Computed values

thermal ALD of HfSi from the hafnium precursor Hf(N(CH3)2)4 and the co-reactant SiH4 on Si-terminated HfSi(210) (axes b < c < a), doses: 10 Pa for 2 s then 100 Pa for 10 s, with 5 s purges / a mean-field microkinetic model on optB88-vdW//rev-vdW-DF2 (worse than guessing on published processes) (remark: this model missed its lab check; growth from the precursor alone may be false; the model has no sink for the precursor's carbon, so any that stays limits growth; saturation is unsure, as dense layers rebuild the surface; no growth of HfSi, with solid SiC favoured; that may be false, as this functional puts deposition too far uphill; the precursor alone deposits more if its residues can form a compound) / net Hf deposition per ALD cycle at 400 °C 0.00 atoms/nm² / net Si deposition per ALD cycle at 400 °C 0.00 atoms/nm²